1. CaFeF5 in P2_1/c, no. 14: r2SCAN+U and HSE06 static dielectric constant 7.4
2. CuC3N3H4Br in P-1, no. 2, electrons as charge carriers: r2SCAN+SOC Seebeck coefficient at 900 K (doping 1e+18 per cm³) -797 μV/K, Seebeck coefficient at 900 K (doping 1e+19 per cm³) -599 μV/K, Seebeck coefficient at 900 K (doping 1e+20 per cm³) -400 μV/K, Seebeck coefficient at 900 K (doping 1e+21 per cm³) -200 μV/K
3. CdZnO2 in P-4m2: HSE06 electronic permittivity 4.36, refractive index 2.09, birefringence 0.018, reflectance below the gap 0.124, electronic polarisability 6.99 Å³ per formula unit
4. hexagonal CsNiF3: HSE06 electronic permittivity 2.25, refractive index 1.50, birefringence 0.036, reflectance below the gap 0.040, electronic polarisability 6.19 Å³ per formula unit [measured: refractive index = 1.5102 (at 589 nm, greatest principal value)]
5. ordered Hf0.5Zr0.5Se0.5S2.5 in Pm, no. 6: r2SCAN and r2SCAN+rVV10 static dielectric constant 10.6
6. Sr2InF7 in P2_1/c, no. 14: r²SCAN nearest neighbours (In–F) 2.10 Å, nearest neighbours (Sr–F) 2.45 Å
7. MnCrSnO6 in P42nm, at 300 K: r2SCAN+U frequency below which heat is carried in 100 nm grains (50%) 122 cm-1, frequency below which heat is carried in 100 nm grains (90%) 290 cm-1
8. half-Heusler ZrNiSn: r²SCAN (remark: signs depend on the cell's orientation) second-harmonic coefficient (d14) -186 pm/V